Simulation summary

[transition-state theory on optB88-vdW//r²SCAN+rVV10] non-crystalline SiO2 with 4.1 surface OH groups per square nanometer, reaction [C4H10O2Si]H* + MoO2Cl2 → [C4H10O2Si]MoO2Cl* + HCl at a full inhibitor layer of butyltrihydroxysilane (bound by Si(nBu)(OH)3 + H* → SiC4H11O2* + H2O; 2.8 per nm²), 1.45 nm² cell, gas at 10 Pa (remark: not checked against measurements; one patch of a glass that a learned potential made; the slab has a lower form; with estimated vibrations): log10 of the net rate per site in s⁻¹, ignoring competing reactions (250 °C) = 2.5, log10 of the net rate per site in s⁻¹, ignoring competing reactions (400 °C) = 1.7, log10 of the net rate per site in s⁻¹, ignoring competing reactions (550 °C) = 1.2
[transition-state theory on optB88-vdW//r²SCAN+rVV10] Si(110), with one H on each top Si atom, reaction Si-H* + SiCl4 → Si-SiCl3* + HCl, 1.25 nm² cell, gas at 10 Pa (remark: r2SCAN+rVV10 missed its lab check on sticking probabilities; with estimated vibrations): log10 of the net rate per site in s⁻¹, ignoring competing reactions (150 °C) = -27.4, log10 of the net rate per site in s⁻¹, ignoring competing reactions (250 °C) = -22.1, log10 of the net rate per site in s⁻¹, ignoring competing reactions (350 °C) = -18.5, log10 of the net rate per site in s⁻¹, ignoring competing reactions (450 °C) = -15.9
[transition-state theory on rev-vdW-DF2//r²SCAN+rVV10] non-crystalline Al2O3 with 7.2 surface OH groups per square nanometer, reaction [C6H13S]* + MoCl5 → Cl* + [C6H13S]MoCl4 at a full inhibitor layer of hexanethiol (bound by HexSH + OH* → C6H13S* + H2O; 4.5 per nm²), 1.11 nm² cell, gas at 10 Pa (remark: not checked against measurements; from a constrained structure, not a true saddle; one patch of a glass that a learned potential made; the separated products may be too high; the slab has a lower form; the top may be a constrained point on the way into the layer; with estimated vibrations): log10 of the net rate per site in s⁻¹, ignoring competing reactions (250 °C) = -7.0, log10 of the net rate per site in s⁻¹, ignoring competing reactions (400 °C) = -6.0, log10 of the net rate per site in s⁻¹, ignoring competing reactions (550 °C) = -5.3
[transition-state theory on r²SCAN+rVV10] bare Ru(0001) surface, reaction C5HF6O2* + H2 → Hhfac + H* at a full inhibitor layer of hexafluoroacetylacetone (enol) (bound by Hhfac → C5HO2F6* + ½ H2; 2.5 per nm²), 1.57 nm² cell, gas at 10 Pa (remark: this method missed its lab check on layers' densities and losses; the adsorbed molecule has a nearly broken bond; the loss may only thin the layer; with estimated vibrations): log10 of the net rate per site in s⁻¹, ignoring competing reactions (150 °C) = -12.0, log10 of the net rate per site in s⁻¹, ignoring competing reactions (250 °C) = -7.8, log10 of the net rate per site in s⁻¹, ignoring competing reactions (350 °C) = -4.9, log10 of the net rate per site in s⁻¹, ignoring competing reactions (450 °C) = -2.9
[transition-state theory on optB88-vdW//r²SCAN+rVV10] bare C54-TiSi2(001), reaction Hf(NMe2)4 → Hf(NMe2)3* + NMe2* (Hf(NMe2)4 = tetrakis(dimethylamido)hafnium) at a full inhibitor layer of bis(dimethylamino)dimethylsilane (bound by SiMe2(NMe2)2 → SiC4H12N* + C2H6N*; 1.3 per nm²), less one molecule per cell,, 1.57 nm² cell, gas at 10 Pa (remark: not checked against measurements; the product can fall back, so it assumes a further step that takes 1 s; the slab has a lower form; with estimated vibrations): log10 of the net rate per site in s⁻¹, ignoring competing reactions (150 °C) = -0.3, log10 of the net rate per site in s⁻¹, ignoring competing reactions (250 °C) = 0.0, log10 of the net rate per site in s⁻¹, ignoring competing reactions (350 °C) = 0.2
[transition-state theory on HSE06-D3(BJ)//r²SCAN+rVV10] amorphous Si3N4 with 4.3 NH2 and 4.3 NH per nm², reaction [C5H7O2]* + Ru(chd)(CO)3 → [C5H7O2]Ru(chd)(CO)2* + CO (Ru(chd)(CO)3 = tricarbonyl(1,3-cyclohexadiene)ruthenium) at a full inhibitor layer of acetylacetone (enol) (bound by Hacac + NH2* → C5H7O2* + NH3; 3.4 per nm²), 1.16 nm² cell, gas at 10 Pa (remark: not checked against measurements; its edge-sharing tetrahedra may be unusually reactive; no saddle was found; one patch of a glass that a learned potential made; the products lie above the transition state; the slab has a lower form; with estimated vibrations): log10 of the net rate per site in s⁻¹, ignoring competing reactions (150 °C) = -9.1, log10 of the net rate per site in s⁻¹, ignoring competing reactions (250 °C) = -7.4, log10 of the net rate per site in s⁻¹, ignoring competing reactions (350 °C) = -6.2
[transition-state theory on optB88-vdW//r²SCAN+rVV10] amorphous MoO3 with 4.1 OH/nm² (model of the native oxide on Mo), reaction Mo(CO)6 → Mo(CO)5* + CO, 1.46 nm² cell, gas at 10 Pa (remark: r2SCAN+rVV10 missed its lab check on sticking probabilities; from a constrained structure, not a true saddle; one patch of a glass that a learned potential made; with estimated vibrations): log10 of the net rate per site in s⁻¹, ignoring competing reactions (150 °C) = -6.7, log10 of the net rate per site in s⁻¹, ignoring competing reactions (250 °C) = -5.5, log10 of the net rate per site in s⁻¹, ignoring competing reactions (350 °C) = -4.6, log10 of the net rate per site in s⁻¹, ignoring competing reactions (450 °C) = -4.0
[transition-state theory on optB88-vdW//r²SCAN+rVV10] bare Pt(111) surface, reaction Hf(NMe2)4 → Hf(NMe2)3* + NMe2* (Hf(NMe2)4 = tetrakis(dimethylamido)hafnium) at a full inhibitor layer of acetylacetone (enol) (bound by Hacac → C5H7O2* + ½ H2; 2.4 per nm²), 1.67 nm² cell, gas at 10 Pa (remark: not checked against measurements; from a constrained structure, not a true saddle; other bonds change too; the inhibitors move aside, over an unknown barrier; the product can fall back, so it assumes a further step that takes 1 s; with estimated vibrations): log10 of the net rate per site in s⁻¹, ignoring competing reactions (150 °C) = -14.6, log10 of the net rate per site in s⁻¹, ignoring competing reactions (250 °C) = -14.7, log10 of the net rate per site in s⁻¹, ignoring competing reactions (350 °C) = -15.3
[transition-state theory on rev-vdW-DF2//r²SCAN+rVV10] bare Cu(111) surface, reaction Ru(tmm)(CO)3 → Ru(tmm)(CO)2* + CO* (Ru(tmm)(CO)3 = tricarbonyl(trimethylenemethane)ruthenium) at a full inhibitor layer of butanethiol (bound by BuSH → C4H9S* + ½ H2; 6.1 per nm²), 1.48 nm² cell, gas at 10 Pa (remark: not checked against measurements; a structure isn't fully relaxed; a surface atom is drawn up, over an unknown barrier; from a constrained structure, not a true saddle; the final products' energy is unknown; the inhibitors move aside, over an unknown barrier; with estimated vibrations): log10 of the net rate per site in s⁻¹, ignoring competing reactions (150 °C) = -46.8, log10 of the net rate per site in s⁻¹, ignoring competing reactions (250 °C) = -38.0, log10 of the net rate per site in s⁻¹, ignoring competing reactions (350 °C) = -32.0
[transition-state theory on r²SCAN+rVV10] bare TiN(100), reaction [C4H7O]* + Mo(NtBu)2(NMe2)2 → NMe2* + [C4H7O]Mo(NtBu)2(NMe2)* (Mo(NtBu)2(NMe2)2 = bis(tert-butylimido)bis(dimethylamido)molybdenum) at a full inhibitor layer of butanal (bound by butanal → C4H7O* + ½ H2; 5.6 per nm²), less one molecule per cell,, 1.78 nm² cell, gas at 10 Pa (remark: not checked against measurements; a product has no bond to the surface, and might desorb; an unconfirmed saddle; other bonds change too; with estimated vibrations): log10 of the net rate per site in s⁻¹, ignoring competing reactions (150 °C) = -22.4, log10 of the net rate per site in s⁻¹, ignoring competing reactions (250 °C) = -19.5, log10 of the net rate per site in s⁻¹, ignoring competing reactions (350 °C) = -17.8
[transition-state theory on r²SCAN+rVV10] bare Mo(110) surface, reaction Ru(tmm)(CO)3 → Ru(tmm)(CO)2* + CO* (Ru(tmm)(CO)3 = tricarbonyl(trimethylenemethane)ruthenium) at a full inhibitor layer of acetylacetone (enol) (bound by Hacac → C5H7O2* + ½ H2; 3.3 per nm²), less one molecule per cell,, 1.54 nm² cell, gas at 10 Pa (remark: not checked against measurements; from a constrained structure, not a true saddle; the product can fall back, so it assumes a further step that takes 1 s; the top may be a constrained point on the way into the layer; with estimated vibrations): log10 of the net rate per site in s⁻¹, ignoring competing reactions (150 °C) = 0.1, log10 of the net rate per site in s⁻¹, ignoring competing reactions (250 °C) = -0.7, log10 of the net rate per site in s⁻¹, ignoring competing reactions (350 °C) = -2.8
[transition-state theory on rev-vdW-DF2//r²SCAN+rVV10] non-crystalline HfO2 with 6.7 surface OH groups per square nanometer, reaction O-H* + Hf(NMe2)4 → O-Hf(NMe2)3* + HNMe2 (Hf(NMe2)4 = tetrakis(dimethylamido)hafnium) at a full inhibitor layer of methanesulfonic acid (bound by MeSO3H + OH* → CH3SO3* + H2O; 4.2 per nm²), 1.19 nm² cell, gas at 10 Pa (remark: not checked against measurements; a surface atom is drawn up, over an unknown barrier; from a constrained structure, not a true saddle; one patch of a glass that a learned potential made; other bonds change too; the top may be a constrained point on the way into the layer; with estimated vibrations): log10 of the net rate per site in s⁻¹, ignoring competing reactions (150 °C) = -16.5, log10 of the net rate per site in s⁻¹, ignoring competing reactions (250 °C) = -14.9, log10 of the net rate per site in s⁻¹, ignoring competing reactions (350 °C) = -13.7
[transition-state theory on HSE06-D3(BJ)//r²SCAN+rVV10] wurtzite CoO(0001) with 5.7 bridging OH per nm² (a model of cobalt's native oxide), reaction O-H* + MoOF4 → O-MoF4(OH)*, 1.40 nm² cell, gas at 10 Pa (remark: r2SCAN+rVV10 missed its lab check on sticking probabilities; a higher saddle may lie on the way; includes a rearrangement of the surface; its electronic state is in doubt; other bonds change too; the product can fall back, so it assumes a further step that takes 1 s; with estimated vibrations): log10 of the net rate per site in s⁻¹, ignoring competing reactions (150 °C) = -16.1, log10 of the net rate per site in s⁻¹, ignoring competing reactions (250 °C) = -13.0, log10 of the net rate per site in s⁻¹, ignoring competing reactions (350 °C) = -10.8, log10 of the net rate per site in s⁻¹, ignoring competing reactions (450 °C) = -9.2
[transition-state theory on ωB97M-V//r²SCAN+rVV10] non-crystalline TiO2 with 4.1 surface OH groups per square nanometer, reaction O-H* + HfCl4 → O-HfCl3* + HCl at a full inhibitor layer of butanethiol (bound by BuSH + OH* → C4H9S* + H2O; 2.7 per nm²), 1.46 nm² cell, gas at 10 Pa (remark: not checked against measurements; an unconfirmed saddle; one patch of a glass that a learned potential made; with estimated vibrations): log10 of the net rate per site in s⁻¹, ignoring competing reactions (150 °C) = -2.8, log10 of the net rate per site in s⁻¹, ignoring competing reactions (250 °C) = 0.7, log10 of the net rate per site in s⁻¹, ignoring competing reactions (350 °C) = 3.0
[transition-state theory on r²SCAN+rVV10] bare W(110), reaction HfCp(NMe2)3 → Hf(C5H5)(NMe2)2* + NMe2* (HfCp(NMe2)3 = (cyclopentadienyl)tris(dimethylamido)hafnium) at a full inhibitor layer of 1-hexyne (bound by BuCCH → C6H9* + ½ H2; 5.4 per nm²), 1.48 nm² cell, gas at 10 Pa (remark: not checked against measurements; from a constrained structure, not a true saddle; the final products' energy is unknown; with estimated vibrations): log10 of the net rate per site in s⁻¹, ignoring competing reactions (150 °C) = -117.8, log10 of the net rate per site in s⁻¹, ignoring competing reactions (250 °C) = -96.7, log10 of the net rate per site in s⁻¹, ignoring competing reactions (350 °C) = -82.3
[transition-state theory on rev-vdW-DF2//r²SCAN+rVV10] bare Rh(111) surface, reaction BuSH → SBu* + H* (by S-H scission; BuSH = butanethiol), 0.99 nm² cell, gas at 10 Pa (remark: this method missed its lab check on sticking probabilities; its electronic state is in doubt; r2SCAN+rVV10's magnetism here may be an artefact): log10 of the net rate per site in s⁻¹, ignoring competing reactions (150 °C) = 4.4, log10 of the net rate per site in s⁻¹, ignoring competing reactions (250 °C) = 4.4, log10 of the net rate per site in s⁻¹, ignoring competing reactions (350 °C) = 4.3, log10 of the net rate per site in s⁻¹, ignoring competing reactions (450 °C) = 4.3
[transition-state theory on ωB97M-V//r²SCAN+rVV10] hydroxylated m-ZrO2(-111) slab carrying 4.5 bridging OH per nm², reaction Zr(NMe2)4 → Zr(NMe2)3* + NMe2* (Zr(NMe2)4 = tetrakis(dimethylamido)zirconium) at a full inhibitor layer of bis(dimethylamino)dimethylsilane (bound by SiMe2(NMe2)2 + H* → SiC4H12N* + C2H7N; 2.3 per nm²), 1.33 nm² cell, gas at 10 Pa (remark: not checked against measurements; from a constrained structure, not a true saddle; the final products' energy is unknown; the reference layer relaxed to a lower form; with estimated vibrations): log10 of the net rate per site in s⁻¹, ignoring competing reactions (150 °C) = -63.4, log10 of the net rate per site in s⁻¹, ignoring competing reactions (250 °C) = -52.9, log10 of the net rate per site in s⁻¹, ignoring competing reactions (350 °C) = -45.7
[transition-state theory on rev-vdW-DF2//r²SCAN+rVV10] AlN(0001), with NH2 on three in four of the top Al atoms and NH3 on the rest, carrying the product of N-H* + MoO2Cl2 → N-MoO2Cl* + HCl, reaction MoO2Cl* + H2 → MoHOCl(OH)*, 1.00 nm² cell, gas at 10 Pa (remark: not checked against measurements; the polar slab has an unscreened field; the precursor's own reaction is doubtful; the product can fall back, so it assumes a further step that takes 1 s; the reference surface relaxed to a lower form; with estimated vibrations): log10 of the net rate per site in s⁻¹, ignoring competing reactions (150 °C) = -23.3, log10 of the net rate per site in s⁻¹, ignoring competing reactions (250 °C) = -21.2, log10 of the net rate per site in s⁻¹, ignoring competing reactions (350 °C) = -19.8, log10 of the net rate per site in s⁻¹, ignoring competing reactions (450 °C) = -18.8